[BEEF-vdW] InGaBi2S2 [Cm], +3.38% shear strain between [001] and [010]: ΔE vs. the undeformed cell = 1.643 meV atom⁻¹, shear stress τ = 0.486 GPa
[DFT (PBEsol)] Li2InAlSeS3 [P1], -1.6% biaxial strain in the (001) plane: ΔE vs. the undeformed cell = 1.377 meV atom⁻¹, mean in-plane normal stress in the tension-positive convention = -0.650 GPa
[PET-OMat-S (machine-learned potential)] InGaAl2N4 [R-3m], +1% biaxial strain in the (0001) plane: ΔE vs. the undeformed cell = 3.266 meV atom⁻¹, mean in-plane normal stress in the tension-positive convention = 5.234 GPa
[MACE-MPA-0 (machine-learned potential)] Co4HfNbSi4 [Cmmm], +1.6% uniaxial strain along [100]: ΔE vs. the undeformed cell = 2.685 meV atom⁻¹, stress along the uniaxial loading direction (positive for tension) = 3.967 GPa
[GFN1-xTB (tight binding)] α-Si3N4, +3% biaxial strain in the (11-20) plane: ΔE vs. the undeformed cell = 21.95 meV atom⁻¹, mean in-plane normal stress in the tension-positive convention = 9.980 GPa
[DFT (r2SCAN)] Mg2CdZnTe4 [Pmm2], +1.12% shear strain between [010] and [100]: ΔE vs. the undeformed cell = 0.122 meV atom⁻¹, shear stress τ = 0.106 GPa
[DFT (r2SCAN)] ordered HgSe0.8Te0.2 [R3m], +1.2% uniaxial strain along [0001]: ΔE vs. the undeformed cell = 0.767 meV atom⁻¹, stress along the uniaxial loading direction (positive for tension) = 0.670 GPa
[DFT (PBEsol)] In2Al2P3As [R3m], -1% uniaxial strain along [0001]: ΔE vs. the undeformed cell = 0.881 meV atom⁻¹, stress along the uniaxial loading direction (positive for tension) = -1.201 GPa
[PET-OMat-S (machine-learned potential)] GaN, +2.4% uniaxial strain along [11-20], other dimensions held: ΔE vs. the undeformed cell = 7.026 meV atom⁻¹, stress along the uniaxial loading direction (positive for tension) = 7.622 GPa
[SCAN+rVV10] zinc-blende ZnS [F-43m], -3% uniaxial strain along [001], other dimensions held: ΔE vs. the undeformed cell = 6.831 meV atom⁻¹, stress along the uniaxial loading direction (positive for tension) = -3.509 GPa
[rVV10] WSSe [P-6m2], +2.4% shear strain between [1-100] and [0001]: ΔE vs. the undeformed cell = 0.515 meV atom⁻¹, shear stress τ = 0.336 GPa
[MACE-MPA-0+D3(BJ) (machine-learned potential)] SrCaZn2Cl8 [I-4], +5.4% shear strain between [001] and [110]: ΔE vs. the undeformed cell = 2.341 meV atom⁻¹, shear stress τ = 0.560 GPa